DFT results

YCrO4 (I41/amd), (110) surface, 5.0 Å film by r²SCAN → largest on-site spin moment 0.958 μ_B
Y6MoO12 (R-3), Ti substituting for Y, 1 in 12 by r²SCAN (remark: doubtful: differences from other cells or methods may come from unequal k-meshes, smearings or other settings) → largest on-site spin moment 0.570 μ_B
Ca6TiO8 (Fm-3m), N substituting for O (5-fold site), 6.25% N by HSE (remark: doubtful: two programs disagree under PBEsol) → largest on-site spin moment 0.559 μ_B
O6 Ta2 V1 (P4₂/mnm, tetragonal), substitutional Hf on the vanadium site (Hf_V), 1 out of 4 by r²SCAN (remark: not the ground state) → largest on-site spin moment 2.215 μ_B
Cl5 Fr2 Mo1 O1 (1 0 0) (I4mm, tetragonal), slab thickness = 14.5 Å by r²SCAN+D3(BJ)-ATM → largest on-site spin moment 0.468 μ_B
Cl6 Na2 Pu1 (C2/m, monoclinic) by LDA+U → largest on-site spin moment 4.335 μ_B
O4 Ti1 V1 (0 0 1) (C2/m, monoclinic), slab thickness = 6.2 Å by AM05 → largest on-site spin moment 0.869 μ_B
Cl3 K1 Mn1 (I4/mcm, tetragonal) by OFR2 → largest on-site spin moment 4.365 μ_B; vs observed: Cl3 K1 Mn1 (α, Pnma): ordered moment = 4.6 μB (for Mn)